Calculated properties

When Ta2WB6 (R-3m) is calculated with HISS, the lowest zone-center optical phonon frequency (negative if imaginary) is 107.4 1/cm.
We ran r²SCAN on Mg5NbO6 (C2/m) and found that its lowest zone-center optical phonon frequency (negative if imaginary) is 136.9 1/cm.
We ran r²SCAN+D3(BJ) on RbLi2F3 (I4/mmm) and found that its lowest zone-center optical phonon frequency (negative if imaginary) is 117.8 1/cm, its average electronic part of the relative permittivity is 2.104, its direction-averaged n(0) is 1.450 and its extraordinary minus ordinary refractive index is 0.002.
When Rb2PdOSe (Imm2) (+5.4% shear deformation between [010] and [001]) is calculated with HSE06, the lowest zone-center optical phonon frequency (negative if imaginary) is 45.96 1/cm.
When silicon diselenide (Fdd2) (in the unit cell of GeSe2) is calculated with MACE-MPA-0 (machine-learned potential), the lowest zone-center optical phonon frequency (negative if imaginary) is 24.82 1/cm.
We ran MACE-MPA-0 (machine-learned potential) on InGa2BN4 (Pm) and found that its lowest zone-center optical phonon frequency (negative if imaginary) is -353.1 1/cm.
When MgZn4Se2Te3 (R3m) (+2% axial strain along [1-100] at fixed cross-section) is calculated with HSE06, the lowest zone-center optical phonon frequency (negative if imaginary) is 29.51 1/cm.
We ran MACE-MPA-0 (machine-learned potential) on Sn4SiGe5 (Imm2) ((010) plane strained biaxially by -3%, remaining dimensions unchanged) and found that its lowest zone-center optical phonon frequency (negative if imaginary) is 32.92 1/cm.
When Zn3Si (Pmmm) is calculated with PBEsol, the lowest zone-center optical phonon frequency (negative if imaginary) is 77.10 1/cm.
We ran r²SCAN on WInO4 (P2_1/c) (uniaxial strain ε = -3.6% along [100]) and found that its lowest zone-center optical phonon frequency (negative if imaginary) is 87.75 1/cm.
When TiIrGe (P-6m2) (uniaxial strain ε = +1.5% along [0001]) is calculated with HSE06, the lowest zone-center optical phonon frequency (negative if imaginary) is 110.4 1/cm.
When BaMgPd2Zn2 (P-3m1) (+1% (11-20) biaxial strain) is calculated with r²SCAN, the lowest zone-center optical phonon frequency (negative if imaginary) is 57.31 1/cm.
We ran PBEsol on silicon carbide (I2_12_12_1) (-1% (001) biaxial strain) and found that its lowest zone-center optical phonon frequency (negative if imaginary) is 223.3 1/cm.
We ran HISS on MgRuAl (Pmmm) and found that its lowest zone-center optical phonon frequency (negative if imaginary) is 149.0 1/cm.
We ran rVV10 on XeF2 (I4/mmm) (at 6 GPa) and found that its lowest zone-center optical phonon frequency (negative if imaginary) is 186.9 1/cm.
We ran r²SCAN on HfTi2O6 (Cm) and found that its lowest zone-center optical phonon frequency (negative if imaginary) is -104.5 1/cm, its average electronic part of the relative permittivity is 5.495 and its direction-averaged n(0) is 2.344.